Calculated properties

r2SCAN predicts that ScTiRh₅P₂ (space group P4/mmm, no. 123) has an energy of formation of -1.01 eV/atom. r2SCAN+rVV10 predicts that K₃O(NO₂) (space group P4̄2₁m, no. 113) has an energy of formation of -1.11 eV/atom. PBE gives Zr₄CON₂ (space group Pmmm, no. 47) an energy of formation of -1.73 eV/atom. r2SCAN+rVV10 gives ZnSc₂S₄ (space group Fd3̄m, no. 227) an energy of formation of -1.86 eV/atom. LDA gives CsZr₂Te₆ (space group Immm, no. 71) an energy of formation of -0.87 eV/atom. r2SCAN predicts that Mo₅Re₂Os (space group Pmm2, no. 25) has an energy of formation of 0.01 eV/atom. HSE06 gives KBi(CO₃)₂ (space group C2/c, no. 15) an energy of formation of -1.52 eV/atom. r2SCAN+rVV10 gives La₄H₁₁ (space group I4/mmm, no. 139) an energy of formation of -0.72 eV/atom.